First-principles data

With transition-state theory on HSE06-D3(BJ)//r2SCAN+rVV10 (no better than guessing on published processes), we obtain for the initial uptake of BCl3 with no inhibitor on bare Si(100), with buckled dimers (p(2×2)) versus amorphous Si2N2O with 1.7 NH2, 3.4 OH and 3.4 NH per nm² (precursor pressure of 10 Pa) (remark: r2SCAN+rVV10 missed its lab check on sticking probabilities; first steps on ideal surfaces, not a film's selectivity; one patch of a glass that a learned potential made; the limits are for a further step that takes 1 s or no time; the slab has a lower form; this approach missed its lab check on selectivity; uptake on bare Si may be too high) a lower limit on log10 of the uptake rate on the bare Si surface normalized to that on Si2N2O at 600 °C of -2.4 and an upper bound on log₁₀[r_uptake(bare Si)/r_uptake(Si2N2O)] at T = 600 °C of 0.1.